Computed values

DFT (PBEsol) gives rhombohedral NaBrF6 in R-3m, rhombohedral a ΔHf of -1.46 eV atom⁻¹.
hybrid DFT (HSE06) gives orthorhombic BaCu3O4 in Cmmm, orthorhombic (+2.25% axial strain in the [001] direction) (remark: doubtful) a largest on-site spin moment of 0.646 μB.
PBEsol0 predicts that antifluorite K2ReCl6 in Fm-3m (+3% uniaxial strain along [001]) (remark: not the ground state) has a largest on-site spin moment of 2.595 μB. When unstrained K2ReCl6 (Fm-3m) is measured, the ordered moment is 2.6 μB (for Re, 4.2 K).
DFT (r2SCAN) gives monoclinic Ca5B3O9F in Cm, monoclinic (sheared by +6.75% between the [100] and [010] axes) a threshold energy for strong absorption (10 per micrometer) of 6.807 eV, a reflectance (589 nm) of 6.669 %, a refractive index at 589 nm of 1.696, an imaginary refractive index (589 nm) of 0.000, a refractive index at 193 nm of 2.069 and an imaginary refractive index (193 nm) of 0.092.
MACE-MPA-0 (machine-learned potential) predicts that monoclinic ordered In0.75Al0.25As in Pm, monoclinic (P1 atomic arrangement with 42% mixed pairs) has a ΔHf of -0.30 eV atom⁻¹.
GW (G0W0 from HSE06) predicts that Cs2KYBr6 in Fm-3m (+2.4% biaxial strain in the (001) plane) has a calculated direct gap Eg,dir of 6.888 eV.
N12 gives Sn5STe4 in Imm2 (-1.5% biaxial strain in the (100) plane) a strain energy per atom of 3.326 meV atom⁻¹ and a mean in-plane stress (negative in compression) of -1.106 GPa.
PET-MAD-S 1.6 (machine-learned potential) predicts that orthorhombic ZrRh6Au2 in Immm, orthorhombic has a V/N of 15.2 Å³ per atom.
BEEF-vdW predicts that monoclinic CoCu7 in P2/m, monoclinic has a N(E) within ~0.2 eV of EF of 0.503 states/eV per atom, a spin polarization near the Fermi level of -39.71 % and a largest on-site spin moment of 1.355 μB.
DFT (PBEsol) predicts that rhombohedral Au9In3Bi2Sb in R3, rhombohedral (P = 8 GPa) has a calculated VBM–CBM gap of 0.00 eV.
Stillinger-Weber (force field) predicts that orthorhombic Cd5ZnSTe5 in Pmm2, orthorhombic has a bulk elastic modulus of 47 GPa.
PET-OMat-S (machine-learned potential) gives C3Si7 in Cm (+2.4% biaxial strain in the (001) plane) a strain energy per atom of 12.13 meV atom⁻¹ and a mean in-plane stress (negative in compression) of 5.888 GPa.
r2SCAN+D4 gives monoclinic C7H4F2Se in P21/m, monoclinic (remark: doubtful) a reciprocal of the direction-averaged inverse hole effective mass of 7.104 m_e.
hybrid DFT (HSE06) gives monoclinic In5AlP6 in Pm, monoclinic a V/N of 24.7 Å³ per atom.
MS-B86bl gives monoclinic Sr2ZrIrO6 in C2/m, monoclinic (P = 6 GPa) a N(E) within ~0.2 eV of EF of 0.385 states/eV per atom, a spin polarization near the Fermi level of -66.15 % and a largest on-site spin moment of 0.618 μB.
SevenNet-l3i5 (machine-learned potential) gives orthorhombic Sn5ZnSe5Te in Pmm2, orthorhombic a ΔHf of -0.39 eV atom⁻¹.
GFN1-xTB (tight binding) gives cubic Ag7Ge in Fm-3m, cubic a bulk elastic modulus of 108 GPa.
PBEsol+DMFT predicts that orthorhombic RuCrP2 in Pmc21, orthorhombic has a max. long-lived d moment (PM state) of 0.638 μB, an instantaneous d-shell moment (maximum over sites) of 1.995 μB and a m*/m_band of 1.581.
DFT (r2SCAN) predicts that Pt5ZnP in P4/mmm (at 5 GPa) has a cell length a of 3.867 angstrom, a c lattice constant of 6.896 angstrom, a mass density of 17.26 g/cm³, a ⟨dNN⟩ of 2.505 angstrom, a distance from platinum to the closest atom in its first coordination shell of 2.413 angstrom and a maximum first-shell bond length around platinum of 2.785 angstrom.
r2SCAN+D3(BJ) gives BSe in R-3m a V/N of 16.2 Å³ per atom.
SCAN+rVV10 predicts that CaIrO3-type magnesium metagermanate (P = 2 GPa) has a me* of 0.31 m_e.
hybrid DFT (HSE06) predicts that Pt4GeTe5 in R-3m (-2.4% biaxial strain in the (11-20) plane) has a calculated VBM–CBM gap of 0.00 eV.
HSE06+SOC predicts that CaLaPTe in R3m has a calculated VBM–CBM gap of 1.09 eV.
r2SCAN+rVV10 gives Co2PdSiO4 in Fmm2 (+3% biaxial strain in the (001) plane) a net magnetic moment μ of 0.75 μ_B/atom.